Cu3Ag in No. 139 / PBEsol / D(E) averaged from about 0.2 eV below to about 0.2 eV above EF: 0.290 states/eV per atom / average electron speed at the Fermi level: 10.93 10⁵ m/s / direction-averaged Drude plasma frequency: 8.801 eV / intraband plasma energy for polarisation parallel to the basal plane: 8.694 eV / ρ × λ (directional average): 7.291 10⁻¹⁶ Ω m² / ρλ perpendicular to the c-axis: 7.398 10⁻¹⁶ Ω m²
Mn2FeSn in No. 216 / LDA (VWN) / D(E) averaged from about 0.2 eV below to about 0.2 eV above EF: 1.107 states/eV per atom / average electron speed at the Fermi level: 2.140 10⁵ m/s / DOS spin polarization near EF: -24.95 % / maximum local spin moment: 2.964 μB
NbMoW in No. 74 / PBEsol / D(E) averaged from about 0.2 eV below to about 0.2 eV above EF: 1.178 states/eV per atom / direction-averaged Drude plasma frequency: 3.617 eV / ρ × λ (directional average): 10.09 10⁻¹⁶ Ω m²
YTiNi4Ga2 in No. 187 / r²SCAN / D(E) averaged from about 0.2 eV below to about 0.2 eV above EF: 0.698 states/eV per atom
AgIn in P63/mmc / SCAN+rVV10 / D(E) averaged from about 0.2 eV below to about 0.2 eV above EF: 0.402 states/eV per atom / average electron speed at the Fermi level: 10.90 10⁵ m/s
WRuAl2 in No. 63 / HSE06 / D(E) averaged from about 0.2 eV below to about 0.2 eV above EF: 0.557 states/eV per atom
ZrCoZn in Cmcm / r²SCAN+rVV10 / D(E) averaged from about 0.2 eV below to about 0.2 eV above EF: 0.541 states/eV per atom
CaAuZn2Ge in I4mm / rMS-RPBEl / D(E) averaged from about 0.2 eV below to about 0.2 eV above EF: 0.335 states/eV per atom